DFT results

Crystal	Case	Functional	Remark	Total electron impact ionisation cross-section at 50 eV [Å²]	Total electron impact ionisation cross-section at 70 eV [Å²]	Total electron impact ionisation cross-section at 100 eV [Å²]	Total electron impact ionisation cross-section at 200 eV [Å²]	Total electron impact ionisation cross-section at 500 eV [Å²]	Total electron impact ionisation cross-section at 1000 eV [Å²]
gaseous Mo(N2)	name: (dinitrogen)molybdenum	binary-encounter-Bethe (BEB) theory on Hartree-Fock orbitals with an ωB97M-V threshold	not checked against measurements; Hartree-Fock's electronic state may differ from DFT's	8.72	8.95	8.61	6.84	4.06	2.48